DFT results

When CH$_3$CH(CH$_3$)CH$_2$CH(CH$_3$)CH$_3$* → CH$_3$CH(CH$_3$)CH$_2$C(CH$_3$)CH$_3$* + H* on Ru(10$\bar{1}$5) is calculated with harmonic transition-state theory on RPBE//rev-vdW-DF2 (remark: the reactant is unbound in this method, so this means little), the log10 k$_f$(200 °C) in s⁻¹ is 5.0, the log10 k$_f$(300 °C) in s⁻¹ is 6.4 and the log10 k$_f$(400 °C) in s⁻¹ is 7.3. We ran harmonic transition-state theory on RPBE//rev-vdW-DF2 on the reaction Mo((CH3)3CN)2(N(CH3)2)2* → Mo((CH3)3CN)2(N(CH3)2)* + N(CH3)2* on Mo(110) precovered with 9.1 O per nm² (1.75 nm² cell) (remark: the layer rearranges into a higher form than its reference, and a lower one may exist; the saddle has no imaginary mode on a rigid slab; may be too fast, as any rise to the separated fragments isn't counted; the reactant is unbound in this method, so this means little) and found that its log10 k$_f$(200 °C) in s⁻¹ is 13.0, its log10 k$_f$(300 °C) in s⁻¹ is 13.1 and its log10 k$_f$(400 °C) in s⁻¹ is 13.1.